compound	case	functional	result
c-BP	B-site Ti	HSE06	nearest-neighbour Ti–P distance, charge state +1 2.21 Å; Ti displacement from the ideal lattice site, charge state +1 0.86 Å
cubic GaP	Ga-site Ti	HSE06	nearest-neighbour Ti–P distance, charge state +1 2.37 Å; Ti displacement from the ideal lattice site, charge state +1 0.10 Å; nearest-neighbour Ti–P distance, charge state 0 2.40 Å; Ti displacement from the ideal lattice site, charge state 0 0.09 Å; nearest-neighbour Ti–P distance, charge state -1 2.41 Å; Ti displacement from the ideal lattice site, charge state -1 0.02 Å